Simulation summary

## SrBiCrTcO6 (R3)
r2SCAN results
total magnetic moment per atom: 0.00 μB/atom

## InMgN (Imma, orthorhombic)
PET-MAD, harmonic, on a structure that the potential relaxed and DFT didn't results
lowest Γ-point optical phonon frequency from a machine-learned potential (negative if imaginary): 30 cm⁻¹
highest Γ-point phonon frequency without LO-TO splitting (machine-learning potential): 650 cm⁻¹
lowest vibrational wavenumber among modes that double the unit cell (machine-learned force field, negative when imaginary): 19 cm⁻¹
MLIP minimum phonon frequency ω_min (negative if imaginary, otherwise 0): 0 cm⁻¹
MLIP maximum phonon frequency: 651 cm⁻¹
MLIP-predicted mean phonon wavenumber: 292 cm⁻¹

## HgO7Sb2Sr (Imma, orthorhombic), gap: G0W0, wavelength: 589, thickness: 500
r2SCAN with independent particles and G0W0's gap, at 589 nm results
refractive index at 589 nm (for photon energies below the direct gap): 1.97
double refraction at 589 nm (if that is longer than the direct-gap wavelength): 0.056

## (331)-oriented Ba2IrNaO6 surface (Fm-3m, cubic)
r2SCAN results
surface energy: 0.79 J/m^2

## Al3V2O8 (P21)
HSE06 results
remark: the magnetic order is undecided
highest magnetic moment on any atom: 1.46 μB
magnetization: 0.29 T
E(lowest non-FM order) − E(FM): 0.0 meV per magnetic atom

## (0001)-oriented AlMgS5ScZn surface (P3m1, trigonal)
r2SCAN+rVV10 results
surface energy: 0.19 J/m^2

## Cu3Sb2 (I4/mmm, tetragonal)
r2SCAN+rVV10 results
ΔEf: 0.04 eV per atom

## B2Ni5Ti3 (P4/mbm, tetragonal)
r2SCAN results
highest magnetic moment on any atom: 0.37 μB
magnetization: 0.28 T
absolute spin polarisation at the Fermi level: 29 %
E(lowest non-FM order) − E(FM): 6 meV per magnetic atom

## Mo3As5 (P-4n2)
r2SCAN+rVV10 results
total magnetic moment per atom: 0.00 μB/atom

## BaIr3La5 (P21/m, monoclinic)
r2SCAN results
average volume per atom: 33.6 Å3/atom

## monoclinic copper(II) niobate
r2SCAN results
total magnetic moment per atom: 0.00 μB/atom

## Be2SeTe (Pmn21, orthorhombic)
r2SCAN+rVV10 results
ΔEf: -0.67 eV per atom

## Ba4O10Sc3 (I4/mmm, tetragonal)
r2SCAN results
mass per unit volume: 5.35 g/cm³
decomposition energy (negative if stable): 91 meV per atom
atomisation energy per atom: 5.89 eV per atom
D(EF): 0.64 per eV per atom

## Ra2Ba4Au3Sb3 (Amm2)
r2SCAN+rVV10 results
total magnetic moment per atom: 0.00 μB/atom

## Co2NiO6Sn (C2/m, monoclinic)
r2SCAN+U+rVV10 results
highest magnetic moment on any atom: 2.71 μB
magnetization: 0.00 T
E(lowest non-FM order) − E(FM): -185 meV per magnetic atom

## O4OsSc (P-421m, tetragonal)
r2SCAN results
largest altermagnetic band splitting: 0.45 eV
mean altermagnetic spin-splitting energy ⟨ΔE⟩: 0.109 eV
energy of the lowest non-altermagnetic order relative to the lowest altermagnetic order: 1.7 meV per magnetic atom